Computed values

Sc-doped monoclinic ZrO$_2$ (P21/c) with Sc on 6.25% of cation sites and charge-compensating vacancies on 1.56% of O sites (clamped to the polar phase's (001) plane at -3% biaxial strain, in its own lowest orientation, one quasi-random Zr30Sc2O63 cell) was studied in r²SCAN+rVV10, where its average Born effective charge of Sc equals 3.93 e, its average Born effective charge of Zr equals 5.29 e and its average Born effective charge of O equals -2.64 e.